Compound & System & Method & Shortest Ir–Ir bond length [Å] & Longest Ir–Ir bond [Å] & Ir–S(ads) bond length [Å] \\
\hline
Ir(111) slab with a p(2×2) array of O adatoms in threefold fcc positions (¼ monolayer) & surface Ir atom (bonded to 9 Ir, and to S of the adsorbate; 1.2 Å below the adsorbate-free surface's top heavy atom) beside intact adsorbed H2S, adsorbed at a surface density of 0.98 × 10¹⁴ per cm² & r2SCAN+rVV10 & 2.73 & 2.75 & 2.33 \\